Computed values

Crystal; Symmetry; Method; Remark; ΔH_mix relative to GeSi2O6 (C2) and SnSi2O6 (C2) [meV per atom]
SnGeSi4O12; C2, #5; DFT (LDA); doubtful: it includes the strain energy of another functional's geometry; 1.339